Simulation summary

Calculations on Ta2PtS7 (C2/m) with r2SCAN+rVV10 yield an average net Bader charge per Pt atom of 0.24 e, an average net Bader charge per Ta atom of 2.13 e and an average net Bader charge per S atom of -0.64 e. Calculations on CmWN3 (Ama2) with r2SCAN yield an average Bader charge of Cm of 2.03 e, an average net Bader charge per W atom of 2.52 e and an average net Bader charge per N atom of -1.52 e. With r2SCAN, we obtain for orthorhombic europium palladium arsenide Eu3Pd4As4 (Pmmm) an average net Bader charge per Eu atom of 1.44 e, an average net Bader charge per Pd atom of -0.46 e and an average net Bader charge per As atom of -0.62 e. With r2SCAN+rVV10, we obtain for triclinic C12H12N4S2 (P-1) an average net Bader charge per C atom of 0.23 e, an average net Bader charge per H atom of 0.21 e, an average net Bader charge per N atom of -1.32 e and an average net Bader charge per S atom of -0.01 e.